Computed values

rev-vdW-DF2 run on Pd_S defect in a free-standing 2H-WS2 monolayer finished: stable charge state at midgap Fermi level = 0.00 e
dielectric-dependent range-separated hybrid r²SCAN run on intralayer H interstitial in free-standing monolayer 2H-MoS2 finished: stable charge state at midgap Fermi level = 1 e, stable charge state, max. = 1 e, most negative stable charge state = -1 e
r²SCAN+rVV10 run on V replacing W in isolated single-layer 2H-WSe2 finished: stable charge state at midgap Fermi level = -1 e